Computed values

bare monoclinic-phase HfO2 (-111) substrate, surface Hf atom (bonded to 6 O, and to Cl of the adsorbate; 0.9 Å below the adsorbate-free surface's top heavy atom) beside the adsorbed product of the step SiMe3Cl → SiMe3* + Cl*, surface coverage 0.76 nm⁻² by HSE06 ΔSCF on r²SCAN+rVV10 geometries (remark: its lab check passed, but had no case like this; the product may have lower forms; less sure for a transition metal in a compound) → XPS chemical shift of Hf 4f7/2 from the substrate component 0.19 eV